According to r²SCAN, PbLa₄I₅ [C2/m] has a magnetic moment per atom of 0.00 μB per atom.
At the HSE level, La₂ZnPtO₆ [R3̄] shows a magnetic moment per atom of 0.00 μB per atom.
At the r2SCAN+rVV10 level, K₄W₂O₆S₂·3H₂O [C2/c] shows a magnetic moment per atom of 0.00 μB per atom.
According to r²SCAN, L-SbOF [Pnma] has a magnetic moment per atom of 0.00 μB per atom.
At the r2SCAN+rVV10 level, Tl2CuMnFeS4 [P4222] shows a magnetic moment per atom of 0.00 μB per atom.
According to GGA-PBE, Cs₂CeF₆ [P3̄m1] has a magnetic moment per atom of 0.00 μB per atom.
At the r2SCAN+U+rVV10 level, NiCrBr₄ [Pc] (remark: the magnetic order is undecided) shows a magnetic moment per atom of 0.33 μB per atom.
According to r²SCAN, ScMnSb₂ [P3̄m1] has a magnetic moment per atom of 1.01 μB per atom.